Computed values

PBE+SOC predicts that CaF2-type Ga$_2$Pt has a DOS near E$_F$ (about ±0.2 eV) of 0.383 states/eV per atom and a ⟨v$_F$⟩ of 10.11 10⁵ m/s.

DFT (LDA) predicts that the zirconium vanadium germanide ZrVGe$_2$ [P4/mmm, No. 123] has a DOS near E$_F$ (about ±0.2 eV) of 0.828 states/eV per atom, a ⟨v$_F$⟩ of 2.607 10⁵ m/s and a maximum local spin moment of 0.000 μ_B.

DFT-PBEsol predicts that intermetallic TiCuAl$_4$ [I4/mmm, No. 139] has a DOS near E$_F$ (about ±0.2 eV) of 0.886 states/eV per atom, a Hill shear modulus of 44.13 GPa, a modulus of elasticity (Hill average) of 112.4 GPa, a Drude plasma energy ħω_p averaged over directions of 4.139 eV, an intraband plasma energy for polarisation parallel to the basal plane of 3.707 eV and an unscreened plasma frequency along c of 4.890 eV.

DFT-PBEsol gives HfTiCN [P4/mmm] (on the lattice of HfZrCN) a DOS near E$_F$ (about ±0.2 eV) of 0.324 states/eV per atom, a ⟨v$_F$⟩ of 6.223 10⁵ m/s, a Drude plasma energy ħω_p averaged over directions of 5.435 eV, an intraband plasma energy for polarisation parallel to the basal plane of 5.335 eV, an unscreened plasma frequency along c of 5.629 eV and a ρ$_{0λ}$ averaged over transport directions of 11.03 10⁻¹⁶ Ω m².

DFT-r2SCAN gives intermetallic Ag$_2$In [R$\bar{3}$m, No. 166] (remark: doubtful) a DOS near E$_F$ (about ±0.2 eV) of 0.302 states/eV per atom.

DFT-r2SCAN predicts that TaNbWC3 [I4mm] has a DOS near E$_F$ (about ±0.2 eV) of 0.355 states/eV per atom.

DFT-r2SCAN predicts that AlB2-type VB$_2$ [P6/mmm, No. 191] has a DOS near E$_F$ (about ±0.2 eV) of 0.379 states/eV per atom, a ⟨v$_F$⟩ of 5.147 10⁵ m/s, a Hill shear modulus of 256.3 GPa, a modulus of elasticity (Hill average) of 596.7 GPa, an elastic tensor component C$_{11}$ of 718.8 GPa and an elastic tensor component C$_{12}$ of 122.3 GPa. Experiment gives VB2 (P6/mmm) a Young's modulus of 510 GPa.

DFT-PBEsol gives intermetallic PtCu [Pmmn, No. 59] a DOS near E$_F$ (about ±0.2 eV) of 0.814 states/eV per atom, a ⟨v$_F$⟩ of 3.678 10⁵ m/s, a Drude plasma energy ħω_p averaged over directions of 5.551 eV and a ρ$_{0λ}$ averaged over transport directions of 8.078 10⁻¹⁶ Ω m².